Computed values

[PBEsol+D3(BJ)] InAlAsP (Cm) (remark: doubtful: it includes the strain energy of another functional's geometry): energy of mixing from InAlAs2 and InAlP2 in the Cm structure = 3.194 meV/atom